DFT results

Calculations on triclinic ordered SrHf$_{0.25}$Zr$_{0.75}$O$_3$ (P$\bar{1}$, triclinic) (for T = 300 K) with DFT-r2SCAN yield a cutoff frequency for 50% of the phonon heat transport in 100 nm grains of 79 cm^-1 and a cutoff frequency for 90% of the phonon heat transport in 100 nm grains of 328 cm^-1.
With DFT-r2SCAN, we obtain for orthorhombic B$_3$F$_3$Li$_2$O$_4$ (P2$_1$2$_1$2$_1$, orthorhombic) a √⟨u_a²⟩ of Li at 298 K of 0.142 Å, a root-mean-square displacement of lithium atoms along b at 298 K of 0.141 Å, an rms displacement of Li along c at 298 K of 0.121 Å, a √⟨u_a²⟩ of B at 298 K of 0.128 Å, a root-mean-square displacement of boron atoms along b at 298 K of 0.089 Å and an rms displacement of B along c at 298 K of 0.095 Å.
With DFT-r2SCAN, we obtain for orthorhombic ClDyO$_3$Se (Pnma, orthorhombic) (for T = 600 K) an a-axis lattice thermal conductivity of 0.64 W/(m K), a LTC along the b-axis of 1.8 W/(m K) and a lattice thermal conductivity along [001] of 1.1 W/(m K).
Calculations on tetragonal Nd$_2$O$_2$Te (I4/mmm, tetragonal) with r2SCAN + spin-orbit coupling yield a thermopower S (undoped, a direction, 900 K) of 722 μV K⁻¹ and a S$_c$ (undoped, 900 K) of 749 μV K⁻¹.
Calculations on rhombohedral HoLiSe$_2$ (R$\bar{3}$m, rhombohedral) with DFT-r2SCAN yield a vibrational free energy F$_{vib}$ at T = 50 K of 25 meV atom⁻¹, a vibrational free energy F$_{vib}$ at T = 100 K of 21 meV atom⁻¹, a vibrational free energy F$_{vib}$ at T = 200 K of -2 meV atom⁻¹, a vibrational free energy F$_{vib}$ at T = 298 K of -35 meV atom⁻¹, a vibrational free energy F$_{vib}$ at T = 600 K of -182 meV atom⁻¹ and a vibrational free energy F$_{vib}$ at T = 1000 K of -436 meV atom⁻¹.
With DFT-r2SCAN, we obtain for orthorhombic LaPS (Pnma, orthorhombic) a frequency of the highest phonon mode of 443 cm^-1, a phonon band centre of 201 cm^-1, a Θ$_D$ from the first moment of the phonon DOS of 385 K, a largest gap in the phonon spectrum of 66 cm^-1, an E$_{ZPE}$ of 37.3 meV atom⁻¹ and a constant-volume specific heat (Cv, 298 K) of 0.338 J/g·K.
Calculations on monoclinic LaMnO$_6$SrTa (Pc, monoclinic) (for T = 300 K) with r2SCAN+U yield a cubic anharmonicity of the forces at classical thermal amplitudes as a percentage of the harmonic term of 15, a 100 × τ$_{4ph}$⁻¹/τ$_{total}$⁻¹ for heat-carrying modes of 7 and a percentage of κ$_{lat}$ carried by phonon coherences of 15.
With r2SCAN+rVV10, we obtain for monoclinic EuI$_2$ a 1D u$_{rms}$(Eu) at 298 K of 0.137 Å and a 1D u$_{rms}$(I) at 298 K of 0.148 Å.